Computed values

ordered Ba0.8Ca0.2Mg [P4/mmm]
functional: r²SCAN
formation energy per atom: -0.05 eV atom⁻¹

Mn2PtI8 (manganese platinum iodide) [C2/m]
functional: r2SCAN+U+rVV10
Bader volume averaged over Mn sites: 16.0 Å3
Bader volume averaged over Pt sites: 18.9 Å3
Bader volume averaged over I sites: 45.0 Å3

AgMn3O8 (silver manganese oxide) [C2/m]
functional: r2SCAN+U
d ln M/d ln V: -0.02
bulk modulus: 56.1 GPa

Ta4VB6 [Cmmm]
functional: r²SCAN
atomic volume: 10.3 Å³ per atom

U-Ni-In compound U2Ni2In [P4/mbm]
functional: r²SCAN
electronic density of states N(E_F) with SO coupling: 1.04 per eV per atom

EuCoN3 (europium cobalt nitride) [C2/m]
functional: r²SCAN
atomic volume: 15.2 Å³ per atom

C13H12N2O2 [P21]
functional: r2SCAN+rVV10
minimum hydrogen–nitrogen bond distance d_min: 1.01 Å
minimum carbon–hydrogen bond distance d_min: 1.08 Å
minimum oxygen–nitrogen bond distance d_min: 1.23 Å
minimum carbon–nitrogen bond distance d_min: 1.36 Å
C–C nearest-neighbor distance: 1.38 Å

Rb3Ac2PuTe6 (rubidium actinium plutonium telluride) [C2/m]
functional: r2SCAN+rVV10
4p orbital population per Rb atom (occupied states): 6.0
mean energy of the filled rubidium 4p states measured from the valence band edge: -11.06 eV
6d orbital population per Ac atom (occupied states): 1.8
5f orbital population per Ac atom (occupied states): 0.4
mean energy of the filled actinium 5f states measured from the valence band edge: -2.31 eV
6d orbital population per Pu atom (occupied states): 2.0

Ca-Ga-Bi compound CaGa2Bi2 [R-3m]
functional: r2SCAN+rVV10
absorption cross section per unit volume of a small sphere in water from 400 to 700 nm: 8.4 μm²/μm³
absorption cross section per unit volume of a small sphere in water from 700 to 1350 nm: 2.1 μm²/μm³

WMo3Se8 [P-6m2]
functional: r2SCAN+rVV10
Bader volume averaged over W sites: 14.2 Å3
Bader volume averaged over Mo sites: 13.8 Å3
Bader volume averaged over Se sites: 24.0 Å3

Sr6Bi3Sb [P21/c]
functional: r2SCAN shifted to the HSE06 gap + SOC
zero-frequency electronic refractive index: 3.10
high-frequency dielectric constant: 9.63
index of refraction at 589 nm: 3.43
Δn(λ → ∞): 0.083
birefringence at a wavelength of 589 nm: 0.317
optical absorption edge at 1 μm⁻¹ (direct transitions only): 0.60 eV

Ca-La-Au compound Ca3LaAu2 [Pmc2_1]
functional: r²SCAN
electronic density of states N(E_F) with SO coupling: 0.58 per eV per atom